Task: estimate the AM05 result for Al1 Th1 [Cmcm] (uniaxial strain ε = +2.4% along [100]).
Answer: mean density of states in a window of roughly ±0.2 eV centred on E_F 0.991 states/eV per atom, Fermi velocity averaged over the Fermi surface 3.579 10⁵ m/s, strain energy per atom 2.427 meV per atom and uniaxial stress (tension positive) 1.453 GPa

Task: estimate the PBE+D3(BJ) result for Sb2Te3 (antimony telluride) [Immm].
Answer: mean density of states in a window of roughly ±0.2 eV centred on E_F 0.628 states/eV per atom and relative energy E_rel (reference: Pnma structure) 67.43 meV per atom

Task: estimate the r²SCAN result for As4 Ga1 Sc2 Y1 [Pmmm] (under 5 GPa).
Answer: volume per atom 20 Å³/atom

Q: What does SevenNet-l3i5 (machine-learned potential) give for Li2Ge2O5 (lithium digermanate) [Ccc2]?
A: The formation energy is -1.9 eV per atom.

Q: What does PBE+rVV10L give for NiO (nickel oxide) [Cmce] (at the lattice parameters of SnO)?
A: The net spin moment is 1.0 μ_B/atom.

Q: What does PBE give for VNCl [Cmmm]?
A: The formation energy is -0.6 eV per atom.

Q: What does PBEsol give for Cu2 O4 Zn1 [I41/amd] (-1% equibiaxial strain in (100))?
A: The calculated electronic band gap is 0.3 eV.

Q: What does r²SCAN give for Ge1 O2 Sn1 [P4/nmm] (-1.5% equibiaxial strain in (001))?
A: The calculated smallest direct gap is 2.345 eV.

Task: estimate the LDA result for Ag5 Ni1 Sn2 [Pmm2] (under uniaxial strain of +2% in the [100] direction, other dimensions fixed).
Answer: mean density of states in a window of roughly ±0.2 eV centred on E_F 0.351 states/eV per atom and uniaxial stress (tension positive) 3.563 GPa

Q: What does revTPSS give for Pd3Fe [R-3m]?
A: The mean density of states in a window of roughly ±0.2 eV centred on E_F is 0.896 states/eV per atom, the Fermi velocity averaged over the Fermi surface is 3.876 10⁵ m/s, the spin polarization near the Fermi level is -33.90 % and the highest spin magnetic moment among all atomic sites is 3.038 μ_B.
In experiments on Pd3Fe (AuCu3 type, Pm-3m), the ordered moment is 2.73 μB (for Fe, literature value, atomic order possibly incomplete).

Task: estimate the PBE result for Hf1 Se4 Ti1 [Pc].
Answer: ρ 6.836 g/cc, average nearest-neighbor distance 2.577 angstrom, length of lattice vector a 6.357 angstrom, unit cell dimension b 6.311 angstrom, unit-cell parameter c 6.566 angstrom and β angle of the conventional unit cell 90.80 °

Task: estimate the EAM (force field) result for hcp copper [P63/mmc] (+2% equibiaxial strain in (0001)).
Answer: frequency of the lowest Γ-point optical mode (negative values denote imaginary frequencies) 118.8 cm⁻¹

Q: What does LDA give for Fe1 Mn3 Ni12 [P4/mmm] (+4.5% equibiaxial strain in (001))?
A: The length of lattice vector a is 3.610 angstrom, the unit-cell parameter c is 13.07 angstrom, the ρ is 9.018 g/cc, the average nearest-neighbor distance is 2.429 angstrom, the shortest Mn–neighbor distance in the first coordination shell is 2.431 angstrom and the maximum first-shell Mn–neighbour separation r_max is 2.552 angstrom.

Q: What does GFN1-xTB (tight binding) give for As2 Ga5 P2 Sb1 [I-4m2]?
A: The volume per atom is 24 Å³/atom.

Q: What does PBE give for Al6 S7 [P21/m] (at the lattice parameters of Al6Se7)?
A: The calculated smallest direct gap is 0.739 eV.

Task: estimate the revPBE result for Cd1 Mg1 O3 Zn1 [P3m1].
Answer: calculated electronic band gap 0.7 eV

Task: estimate the PET-MAD-S 1.6 (machine-learned potential) result for Ag2 Al1 In1 Te4 [I-4].
Answer: elastic modulus C44 19.73 GPa, ν_VRH 0.353, aggregate compressional wave velocity V_P 3.325 km s⁻¹, isotropic aggregate V_S 1.585 km s⁻¹ and Debye temperature from elastic wave velocities 166.6 K

Q: What does PBE give for Al2 As1 Sb1 [P3m1] (remark: doubtful: the gap is so narrow that the bands may be inverted)?
A: The directional harmonic mean hole mass ⟨1/m_h*⟩⁻¹ is 0.207 mₑ.

Task: estimate the SevenNet-0 (machine-learned potential) result for Ag1 Cl1 Ni1 Sb1 [R3m] (remark: doubtful: it relaxed to a cell whose proportions differ from the given one's by over 8%).
Answer: volume per atom 20 Å³/atom

Task: estimate the r2SCAN+D3(BJ) result for Au1 Ga1 S1 Se1 [Cm] (-0.5% equibiaxial strain in (001)).
Answer: maximum first-shell Ga–neighbour separation r_max 2.534 angstrom and strain perpendicular to the (001) plane 0.730 %

Q: What does vdW-DF give for C11b NbSi2 [I4/mmm]?
A: The mean density of states in a window of roughly ±0.2 eV centred on E_F is 0.335 states/eV per atom and the Fermi velocity averaged over the Fermi surface is 6.488 10⁵ m/s.

Task: estimate the PBEsol result for GeSi9 [Cm] (at 3 GPa).
Answer: length of lattice vector a 12.68 angstrom, unit cell dimension b 3.829 angstrom, unit-cell parameter c 9.360 angstrom, ρ 2.734 g/cc, average nearest-neighbor distance 2.334 angstrom and shortest Si–neighbor distance in the first coordination shell 2.327 angstrom

Task: estimate the r2SCAN+SOC result for Mo3 Nb1 [Cmmm].
Answer: mean density of states in a window of roughly ±0.2 eV centred on E_F 0.474 states/eV per atom and Fermi velocity averaged over the Fermi surface 7.299 10⁵ m/s

Q: What does PBE give for B1 N2 V1 [P-6m2] (remark: not the ground state)?
A: The density of states at the Fermi level is 0.372 states/eV per atom, the Fermi velocity averaged over the Fermi surface is 2.892 10⁵ m/s, the spin polarization near the Fermi level is 62.02 % and the highest spin magnetic moment among all atomic sites is 1.844 μ_B.